Computed values

We ran PBE0-D3(BJ)//ωB97X-D3(BJ) on gaseous Co(C2Me2)(CO)2(NO) (name: (2-butyne)dicarbonyl(nitrosyl)cobalt) (remark: not checked against measurements) and found that its VIE is 7.36 eV, its adiabatic IE is 6.82 eV and its adiabatic EA is 0.95 eV.
When gaseous La(allyl)3 (name: tris(allyl)lanthanum) is calculated with B2GP-PLYP-D3(BJ)//ωB97X-D3(BJ) (remark: not checked against measurements), the VIE is 7.36 eV, the adiabatic IE is 6.83 eV, the adiabatic EA is 0.38 eV and the VDE (anion) is 0.46 eV.
We ran B2GP-PLYP-D3(BJ)//ωB97X-D3(BJ) on gaseous Ti(vinyl)(NMe2)3 (name: tris(dimethylamido)(vinyl)titanium) (remark: not checked against measurements) and found that its VIE is 7.83 eV, its adiabatic ionization potential with rearrangement of the cation is 7.01 eV, its adiabatic EA is 0.21 eV and its VDE (anion) is 0.72 eV.
We ran PBE0-D3(BJ)//ωB97X-D3(BJ) on gaseous Y(NH2)(NMe2)2 (name: amidobis(dimethylamido)yttrium) (remark: not checked against measurements) and found that its VIE is 7.04 eV, its adiabatic IE is 6.81 eV, its adiabatic EA is 0.39 eV and its VDE (anion) is 0.66 eV.
When gaseous SnF4(CO) (name: carbonyltetrafluorotin) is calculated with CCSD(T)//ωB97X-D3(BJ) (remark: not checked against measurements), the VIE is 14.60 eV, the E(neutral) − E(anion) with both at the neutral equilibrium geometry is 0.89 eV, the EA (adiabatic, anion made up of loosely associated fragments) is 2.22 eV and the negative-ion vertical detachment energy (ion made up of loosely held fragments) is 4.05 eV.
When gaseous Pt(MeCp) (name: (methylcyclopentadienyl)platinum) is calculated with CCSD(T)//ωB97X-D3(BJ) (remark: not checked against measurements), the VIE is 7.10 eV, the E(neutral) − E(anion) with both at the neutral equilibrium geometry is 1.36 eV and the adiabatic EA (anion rearranges during geometry optimization) is 1.65 eV.
When gaseous Mg(SiMe3)Cl (name: chloro(trimethylsilyl)magnesium) is calculated with ωB97M-V//ωB97X-D3(BJ) (remark: not checked against measurements), the VIE is 8.65 eV, the adiabatic IE is 8.00 eV, the adiabatic EA is 0.53 eV and the VDE (anion) is 1.14 eV.
We ran r2SCAN-D4//ωB97X-D3(BJ) on gaseous PtCp2 (name: bis(cyclopentadienyl)platinum) (remark: not checked against measurements) and found that its VIE is 6.55 eV, its E(neutral) − E(anion) with both at the neutral equilibrium geometry is 0.22 eV, its adiabatic EA (anion rearranges during geometry optimization) is 1.29 eV and its vertical detachment energy of the rearranged anion is 1.74 eV.